Computed values

Calculations on H interstitial at the C-core 90° basal Shockley partial dislocation in CSi [P6₃mc] (4H polytype, Burgers vector 1/3⟨1-100⟩, line along ⟨11-20⟩, glide plane (0001), core structure: glide set, with the single-period reconstruction, one defect per 12.3 Å of line) with r2SCAN yield a distance from H to its nearest atom (at the core, charge 0) of 1.09 Å, a Löwdin charge of H (at the core, charge 0) of 0.17 e, a Hirshfeld moment of H (at the core, charge 0) of 0.02 μB, a distance of its best site from the core's centre (charge 0) of 2.7 Å and an excess Voronoi volume of its best site in the clean core (charge 0) of -0.5 %.
With r2SCAN, we obtain for a Zn-for-Zr substitution in monoclinic O₂Zr [P2₁/c] (q = -2) a distance from Zn to O (the 4th nearest O) of 2.22 Å, a stretching force constant between Zn and O (the 4th nearest O) of 0.1 eV/Å², a distance from Zn to O (the 5th nearest O) of 2.33 Å, a stretching force constant between Zn and O (the 5th nearest O) of -1.2 eV/Å², a distance from Zn to O (the 6th nearest O) of 2.35 Å and a stretching force constant between Zn and O (the 6th nearest O) of -1.2 eV/Å².